Computed values

* SiO2/Si(111), Si atom (bonded to 4 Si at 2.34 to 2.35 Å; 2.6 Å from the defect's centre; 1.3 Å into the Si from the interface) at interstitial H (charge -1; 3.0 Å into the Si from the interface) in a stack: r²SCAN ΔSCF on HSE06 geometries (remark: atoms' shifts narrowly missed their lab check; one small model of the interface; the frozen core made Si's shifts 12% too large in test molecules) defect-induced shift in the Si 2p binding energy of the same atom -0.59 eV
* silicon, (N_i + O_i) complex, charge +1, atom: Si with 1 N at 1.72 Å, 1 O at 1.83 Å and 3 Si at 2.31 to 2.57 Å, 1.7 Å from the defect: r²SCAN ΔSCF (remark: such values missed their lab check; one k-point can split like atoms by about 0.3 eV; the frozen core may make Si's shifts 10 to 20% too large) Si 2p core-level binding energy shift from the defect-free crystal 1.97 eV, Si 2p BE shift due to initial-state effects, relative to the perfect lattice 1.54 eV, screening contribution to the Si 2p binding-energy shift with respect to the pristine crystal 0.43 eV